scalar-relativistic MP2 run on two-atom system of uncharged Zn and Cd in free space, lowest-lying state found, unrestricted orbitals (remark: unlike r2SCAN's) finished: 2M_S at R = 1.4 Å = 0.00
B3LYP-D4/C-PCM with no outer waters run on aqueous [Mn(OH)3(H2O)]⁻, distorted tetrahedral, sextet finished: Mn–O(hydroxo) bond length = 2.019 Å, Mn–O(H2O) bond length = 2.287 Å
r2SCAN+rVV10 run on shorted PbZr₀.₅Ti₀.₅O₃ FeCAP (P4mm phase, (001) orientation) with VO₂-terminated SrVO₃(001) on both sides, 17 cation planes thick, ending in PbO, ordered alloy, cubic perovskite SrVO3 strained to fit the film, abrupt single-domain model (remark: not checked against measurements) finished: electrode ε2 (lower principal value, matched to film, tensile +) = 4.4 %, max. principal electrode strain for lattice matching to the film (tensile > 0) = 4.4 %
HSE06-D3(BJ) run on α-cristobalite SiO₂(101) surface with 4.9 single silanol groups per nm², band of the O-H stretch of weakly hydrogen-bonded OH bonded to Si (4 modes per cell), computational cell 1.6 nm² in area (remark: not checked against measurements) finished: infrared band strength per cell for out-of-plane polarisation = 92 km/mol
B3LYP-D4/C-PCM run on aqueous oxidation of the Si-Si bond of SiH2(SiH3)-SiH3 (a cluster model of silicon) by H2O2 with H3O⁺, +3 explicit H2O, [preassociated etchant] = 1 M, one-step oxidation (remark: this method missed its lab check) finished: free energy rise between the two structures that determine the ωB97M-V barrier (25 °C) = 119.8 kJ/mol
r²SCAN run on underdense amorphous InGaZnO₄ of density 5.24 g/cm³, O atom (bonded to 2 In and 2 Zn; 3.96 Å from the defect) at an O vacancy (charge 0; the missing O was bonded to 2 In and 2 Zn; nearest metals In at 1.5 Å, Zn at 2.3 Å, In at 2.3 Å, Zn at 3.3 Å and Ga at 3.4 Å) (remark: such values missed their lab check; a learned potential made the glass) finished: ¹⁷O C_Q = 4.31 MHz, quadrupole asymmetry parameter η = 0.37
r2SCAN with spin–orbit coupling run on ScOs2 (space group P63/mmc), r2SCAN structure finished: product of bulk resistivity and electron mean free path for current along a, with constant mean free path = 19.4 ×10⁻¹⁶ Ω m², c-axis ρ₀λ figure of merit in the constant-mean-free-path approximation = 7.09 ×10⁻¹⁶ Ω m², resistivity scaling figure of merit ρλ (constant-λ approximation, from orientation-averaged σ) = 12.3 ×10⁻¹⁶ Ω m²
rev-vdW-DF2//r2SCAN+rVV10 run on clean Cu(111) surface, (cyclopentadienyl)tris(dimethylamido)hafnium adsorbed on a full inhibitor layer of 3-hexyne (bound by hexyne → C6H9* + ½ H2; 2.7 per nm²), less one molecule per cell,, 1.48 nm² of surface per supercell (remark: not checked against measurements) finished: adsorption energy for molecular (undissociated) adsorption, negative if favourable = -0.84 eV
HSE06 on r2SCAN geometries run on amorphous In-Ga-Zn oxide (In:Ga:Zn = 5:1:6), Zn atom (bonded to 4 O; to 5 O without the defect; 2.42 Å from the defect) at an O vacancy (charge +2; the missing O was bonded to 1 In and 3 Zn; nearest metals Zn at 1.8 Å, Zn at 2.4 Å, Zn at 2.5 Å, Zn at 2.9 Å and In at 3.2 Å) (remark: such values missed their lab check; a learned potential made the glass) finished: ⁶⁷Zn quadrupolar coupling constant C_Q = 15.6 MHz
ωB97M-V//ωB97X-D3(BJ) run on ligand redistribution WF₆(g) + AlCl₃(g) → WClF₅(g) + AlCl₂F(g) finished: Eckart-barrier tunneling enhancement factor at the highest saddle point at 100 °C = 1, Eckart-barrier tunneling enhancement factor at the highest saddle point at 200 °C = 1, Eckart-barrier tunneling enhancement factor at the highest saddle point at 300 °C = 1, Eckart-barrier tunneling enhancement factor at the highest saddle point at 400 °C = 1
HSE06 on r2SCAN geometries run on a-InGaZnO (In:Ga:Zn = 1:2:1), O atom (neighbours Ga at 1.85 Å (which has 4 O), Ga at 1.86 Å (3 O), Zn at 2.02 Å (4 O); 3.07 Å from the defect) at an O vacancy (charge +1; the missing O was bonded to 3 Ga; nearest metals Ga at 1.7 Å, Ga at 2.7 Å, Ga at 3.2 Å, Zn at 3.3 Å and Zn at 3.4 Å) (remark: not checked against measurements; a learned potential made the glass; this form is never the stable one in HSE06) finished: Fermi contact coupling A_iso of ¹⁷O = -68.2 MHz, smallest-magnitude principal value of the ¹⁷O hyperfine tensor = -55.3 MHz, ¹⁷O HFC tensor principal value of intermediate magnitude = -55.5 MHz, largest-magnitude principal value of the ¹⁷O hyperfine tensor = -93.7 MHz
r²SCAN run on substitutional tin (Sn_Ga) with additional hydrogen near the a-HfO₂/a-InGaZnO₄ heterointerface, a-InGaZnO₄ side of interface 1, d = 2.9 Å (remark: one site in one model; this method missed its lab check) finished: O-H bond length, charge state +2 = 1.005 Å, harmonic-approximation O-H stretch wavenumber ν̃ at q = +2 = 2913 cm^-1, O-H stretch wavenumber with anharmonic correction, charge +2 = 2461 cm^-1, harmonic O-D bond-stretching wavenumber, charge state q = +2 = 2121 cm^-1, anharmonic O-D stretch wavenumber at charge state +2 = 1889 cm^-1
ωB97M-V//ωB97X-D3(BJ) run on the gas-phase dissociative electron attachment e⁻ + ZrBr → Zr⁻ + Br (remark: not checked against measurements; includes a large, rough spin-orbit shift; a ground state's spin is unsure; an atom's spin-orbit lowering may be too small) finished: thermochemical onset at 0 K = 3.61 eV
r2SCAN on r2SCAN+rVV10 geometries run on clean Co(0001) surface, surface Co atom (bonded to 9 Co, and to O of the adsorbate; 0.1 Å above the adsorbate-free surface's top heavy atom; one of 3 alike) beside reacted MoO2Cl2 (split into ClMoO2 (on Co) and Cl (on Co)), adsorbed at a surface density of 1.19 × 10¹⁴ per cm² (remark: other products may be lower) finished: ground-state Bader charge of Co = 0.17 e, final-state partial charge on Co from Bader analysis, including the charge of the core hole = 0.04 e, ground-state local spin moment of Co = 1.93 Bohr magnetons, spin moment on the cobalt atom in the core-hole final state = 0.56 Bohr magnetons
LC-ωPBE-D3(BJ)/SMD//B3LYP-D4 run on Si–N bond cleavage by aqueous NH₂O⁻ in the silicon nitride cluster model Si(OH)₃-NH₂, 3 additional explicit water molecules, 1 M etchant, associative pathway, not the lowest path found (remark: this method missed its lab check; ωB97M-V's Si-N barriers are far below those from measured etch rates) finished: ΔG‡(25 °C, largest rise from reactants or any earlier minimum) = 61.2 kJ/mol
PBE0-D3(BJ)//ωB97X-D3(BJ) run on complex formed between RuOF₄ and CH₃ prior to the gas-phase abstraction yielding RuOF₃ and CH₃F, S = 1/2 (remark: not checked against measurements) finished: enthalpy minus the summed enthalpies of the isolated reactants, all at 298 K = -12.3 kJ/mol
r²SCAN run on In-Ga-O in the amorphous phase (In:Ga at. ratio 1:1), O atom (neighbours Ga at 1.84 Å (which has 3 O), Ga at 1.88 Å (4 O), In at 2.10 Å (5 O); 3.09 Å from the defect) at an O vacancy (charge +1; the missing O was bonded to 3 Ga; nearest metals Ga at 1.8 Å, Ga at 2.5 Å, Ga at 2.7 Å, In at 3.0 Å and Ga at 3.3 Å) (remark: not checked against measurements; a learned potential made the glass; it may ionize in a larger cell; this form is never the stable one in HSE06) finished: Fermi contact coupling A_iso of ¹⁷O = -83.0 MHz, smallest-magnitude principal value of the ¹⁷O hyperfine tensor = -76.0 MHz, ¹⁷O HFC tensor principal value of intermediate magnitude = -77.0 MHz, largest-magnitude principal value of the ¹⁷O hyperfine tensor = -97.0 MHz
r2SCAN + Boltzmann transport with a constant mean free path run on CaNiGe (space group P4/nmm), r2SCAN-relaxed structure (remark: this method missed its lab check; so anisotropic that a polycrystal's value can lie far from the mean) finished: apparent Hall density at T = 295 K based on the magnitude of the average RH = 4.29 ×10²² cm⁻³, Hall mobility at 295 K normalized to a 1 nm mean free path = 1.20 cm²/(V s)
GGA-PBEsol run on a 4-atom Mo cluster on bare tetragonal W2N(001), of the β-Mo2N type, lowest flat-lying form (remark: the surface is metastable, as it has a lower form) finished: d_min(Mo-Mo) in the cluster = 2.42 Å, shortest bond length to surface N = 2.09 Å, total Bader charge of the cluster = 0.39 e, net spin magnetisation of the cluster by Hirshfeld partitioning = 0.0 Bohr magnetons, adhesion energy from a single-point free-cluster reference at the supported geometry (positive if bound) = 13.36 eV
PBEsol ΔSCF on r2SCAN geometries run on diamond cubic Si (space group Fd-3m), Se on Si's site next to interstitial N, charge +1, atom: N with 3 Si at 1.71 to 1.76 Å, part of the defect (remark: such values missed their lab check; one k-point can split like atoms by about 0.3 eV) finished: N 1s XPS chemical shift vs. N on the Si site (q = -1) = -0.13 eV
RPBE ΔSCF on r2SCAN+rVV10 geometries run on Mo(110), with half a layer of O in threefold hollows (2×1), F atom (bonded to Mo, and to 2 Mo of the surface; one of 2 alike) of intact adsorbed MoF6, coverage 0.89 per nm² (remark: its lab check passed, but had no case like this; partly dissociated, with a bond stretched by over 18%; at best metastable, as a reacted form is lower; a bond of the surface opens) finished: binding energy Eb of the fluorine 1s level with respect to the Fermi energy after calibration to one experimental line = 684.58 eV
r2SCAN+rVV10 run on hydroxylated monoclinic HfO₂(-111) with 2.3×10¹⁴ cm⁻² terminal and 2.3×10¹⁴ cm⁻² bridging OH groups, reaction O-H* + O-Hf(MeCp)2(OMe)* → (O)2Hf(MeCp)2* + MeOH (later ligand exchange; following O-H* + Hf(MeCp)2Me(OMe) → O-Hf(MeCp)2(OMe)* + CH4; the grafted Hf is bonded to one O of the surface), slab model with a 1.31 nm² lateral cell (remark: not checked against measurements; other bonds change too) finished: E_rxn to fully separated products = 1.99 eV, reaction energy with products still adsorbed = 1.36 eV, desorption energy of the gas-phase product = 0.63 eV
ωB97M-V/C-PCM//B3LYP-D4 run on In–O bond scission in In(OH)₂(H₂O)-OIn(OH)₂(H₂O), a molecular model of In₂O₃, via acidic hydrolysis with H₃O⁺ in water, hydrolysis in 1 M etchant with 3 extra explicit solvent waters (remark: this method missed its lab check; the metal has fewer neighbors than in many solids, so may react far more easily than its film; the metal may hold too few waters; ωB97M-V's barriers on metals are below measured ones; forms with a further bridge, which can be much lower, were left out) finished: ΔG‡(25 °C, largest rise from reactants or any earlier minimum) = 65.8 kJ/mol, log10 of the Eyring rate constant per bond (s⁻¹) at 25 °C and 1 M etchant = 1.3
scalar-relativistic ωB97M-V run on two-atom system of uncharged Mn and Ga in free space, energies in the center-of-mass system, collision at zero impact parameter, lowest state found (remark: not checked against measurements) finished: minimum internuclear distance at a collision energy of 1000 eV = 0.532 Å, minimum internuclear distance at a collision energy of 3000 eV = 0.3778 Å